ScAu₂Sn (space group P4/mmm, no. 123) by DFT-r2SCAN -> formation energy -0.54 eV per atom
Mg4Te3O (space group P-43m) by DFT-HSE06 -> calculated energy gap 0.92 eV
LiCuInAlTe₄ (space group I4̄, no. 82), uniaxial ε_[110] = +3%, ε⊥ = 0 by DFT-PBEsol (remark: doubtful) -> mean high-frequency relative permittivity 9.182, polarization-averaged long-wavelength refractive index 3.030
ScZrRh₆ (space group P4/mmm, no. 123) by PET-OMat-S (machine-learned potential) -> K0 202 GPa
ordered YSb₀.₂P₀.₈ (space group Immm, no. 71) by DFT-PBEsol -> atomic volume 23.3 Å^3/atom
Ta₂V₃C₂N₃ (space group P3m1, no. 156) by DFT-r2SCAN -> atomic volume 9.7 Å^3/atom
FeTaO₄ (space group I4̄m2, no. 119), under biaxial strain of -1.2% in the (001) plane by PBEsol+U -> largest on-site spin moment 4.192 μ_B [experimental value: unstrained FeTaO4 (P42/mnm): ordered moment 2.96 μB (for Fe, 77 K)]
Pt₁₀GaSn (space group P1̄, no. 2) by DFT-HSE06 -> calculated energy gap 0.00 eV